h-boron nitride in P63/mmc, +3% biaxial (0001) strain at constant perpendicular cell length by HSE06@PBE -> calculated energy band gap 4.53 eV [measured: unstrained BN (hexagonal, P63/mmc): band gap 6.5 eV (approximate)]
CaHg2Sb2 in I4/mmm, at 2 gigapascals by PBEsol (remark: doubtful) -> relative change in volume ΔV/V0 -6.109 %
SnGeSi4N8 in Pm by PBEsol -> average electron effective mass 0.42 m_e
FeCoB2 in P21/m, +0.75% [010] uniaxial strain by PBE -> calculated energy band gap 0.00 eV